Calculated properties

At the r2SCAN with the gap of HSE06, with independent particles level, zinc blende LaN shows a film extinction coefficient at 532 nm of 0.00 and a Re(ñ) of the film at 532 nm of 2.91.

According to r2SCAN with the gap of HSE06, with independent particles, ThZrGe2NbN7 (No. 35) has a film extinction coefficient at 532 nm of 0.00 and a Re(ñ) of the film at 532 nm of 2.70.

At the r2SCAN with the gap of HSE06, with independent particles level, SrGe7N10 (Pc) shows a film extinction coefficient at 532 nm of 0.00 and a Re(ñ) of the film at 532 nm of 2.12.

According to r2SCAN with the gap of HSE06, with independent particles, SrHg3Ti4O12 (No. 146) has a film extinction coefficient at 532 nm of 0.00 and a Re(ñ) of the film at 532 nm of 2.61.

According to r2SCAN with the gap of HSE06, with independent particles, tetragonal SrTiO3 has a film extinction coefficient at 532 nm of 0.00 and a Re(ñ) of the film at 532 nm of 2.34.

According to r2SCAN with the gap of HSE06, with independent particles, TiTaSbO6 (C2) has a film extinction coefficient at 532 nm of 0.00 and a Re(ñ) of the film at 532 nm of 2.40.

At the r2SCAN with the gap of HSE06, with independent particles level, Ti2GeO6 (No. 136) shows a film extinction coefficient at 532 nm of 0.00 and a Re(ñ) of the film at 532 nm of 2.39.

According to r2SCAN with the gap of HSE06, with independent particles, TiTaNbO4N2 (No. 2) has a film extinction coefficient at 532 nm of 0.00 and a Re(ñ) of the film at 532 nm of 2.88.

At the r2SCAN with the gap of HSE06, with independent particles level, Tl2ZrTa2WO11 (No. 2) shows a film extinction coefficient at 532 nm of 0.00 and a Re(ñ) of the film at 532 nm of 2.67.

According to r2SCAN with the gap of HSE06, with independent particles, WSb2O6 (P-1) has a film extinction coefficient at 532 nm of 0.00 and a Re(ñ) of the film at 532 nm of 2.45.

According to r2SCAN with the gap of HSE06, with independent particles, AgHg3Ti3NbO12 (No. 148) has a film extinction coefficient at 532 nm of 0.00 and a Re(ñ) of the film at 532 nm of 2.59.

At the r2SCAN with the gap of HSE06, with independent particles level, ordered Hf0.5Ti0.5Nb2O4N2 (No. 12) shows a film extinction coefficient at 532 nm of 0.00 and a Re(ñ) of the film at 532 nm of 2.60.

At the r2SCAN with the gap of HSE06, with independent particles level, HfGe2N4 (No. 91) shows a film extinction coefficient at 532 nm of 0.04 and a Re(ñ) of the film at 532 nm of 2.74.

At the r2SCAN with the gap of HSE06, with independent particles level, CaLaTi2O5N (No. 7) shows a film extinction coefficient at 532 nm of 0.00 and a Re(ñ) of the film at 532 nm of 2.63.

At the r2SCAN with the gap of HSE06, with independent particles level, orthorhombic ZnGeN2 (No. 33) shows a film extinction coefficient at 532 nm of 0.00 and a Re(ñ) of the film at 532 nm of 2.32.

At the r2SCAN with the gap of HSE06, with independent particles level, zinc blende ScN (No. 216) shows a film extinction coefficient at 532 nm of 0.00 and a Re(ñ) of the film at 532 nm of 2.53.